compound; symmetry; functional; magnetization M [μ_B/atom]
KNaAsP2; #69; r²SCAN+rVV10; 0.00